Calculated properties

crystal	space group	case	functional	remark	ionization potential [eV]
(101)-oriented Li$_{4}$RuH$_{5}$ surface	I4/m, No. 87	-	r2SCAN meta-GGA	-	2.96
(021)-oriented SmNpO$_{4}$ surface	Fddd, No. 70	-	r2SCAN meta-GGA	4f levels left out	5.13
(001)-oriented CaWO$_{4}$ surface	I4$_{1}$/a, No. 88	-	r2SCAN meta-GGA	-	7.87
(0001)-oriented Be$_{2}$(BO$_{3}$)F surface	R-3c, No. 167	-	r2SCAN meta-GGA	-	9.01
(001)-oriented CaFe2O4-type BaLa$_{2}$O$_{4}$ surface	-	-	r2SCAN meta-GGA	-	4.54
(102)-oriented MgBeTe$_{2}$ surface	I-42d, No. 122	-	r2SCAN+rVV10	-	5.76
(11-20)-oriented ZnMnSe$_{2}$ surface	R3m, No. 160	-	r2SCAN meta-GGA	-	5.78
AgHg2GaTe4	I-42m	(001) surface	r2SCAN+rVV10	-	5.25
RbK2Au3Sb2	R-3m	(0001) surface	r2SCAN+rVV10	-	3.02
C6H14N4	C2/c	(100) surface	r2SCAN+rVV10	-	3.99
(010)-oriented AgHgSbSe$_{2}$ surface	P2$_{1}$/m, No. 11	-	r2SCAN+rVV10	-	5.17
SiTe	Cmc21	(010) surface	r2SCAN+rVV10	-	4.70